[r2SCAN with semicore states] reduced-density amorphous InGaZnO4 (ρ = 4.75 g cm⁻³), O atom (bonded to 1 Ga and 3 Zn at 1.81 to 2.32 Å), quenched, defect-free, sample ID 3 (remark: such values missed their lab check; a learned potential made the glass): ¹⁷O quadrupolar coupling constant C_Q = 3.20 MHz
[LAK on r2SCAN geometries] amorphous In-Ga-Zn oxide (In:Ga:Zn = 2:1:1), O atom (bonded to 1 In, 1 Ga and 1 Zn; 2.75 Å from the defect) at an O vacancy holding two H (charge +2; as one H on metal and a hydroxyl; the missing O was bonded to 2 Ga and 1 Zn; nearest metals Ga at 1.8 Å, Ga at 1.9 Å, Zn at 2.1 Å, Ga at 2.5 Å and Ga at 3.7 Å) (remark: such values missed their lab check; a learned potential made the glass): ¹⁷O quadrupolar coupling constant C_Q = 4.65 MHz
[r2SCAN with semicore states] amorphous multicomponent oxide with In, Ga and Zn cations in a mole ratio of 1:1:2, O atom (bonded to 2 In and 2 Zn at 1.93 to 2.45 Å), quenched, defect-free, sample ID 6 (remark: such values missed their lab check; a learned potential made the glass): ¹⁷O quadrupolar coupling constant C_Q = -3.44 MHz